rev-vdW-DF2 gives the band of the O-H stretch of weakly hydrogen-bonded OH bonded to Si (the lower in wavenumber of 2 such; 2 modes per cell) at the reacting site before the step O-H* + HfCl4 → O-HfCl3* + HCl on (101)-oriented alpha-cristobalite SiO2 with 4.9 Q3 Si-OH surface sites per nm² (A_cell = 1.6 nm²) (remark: not checked against measurements) a surface-normal component of the infrared intensity per cell of 34 km/mol.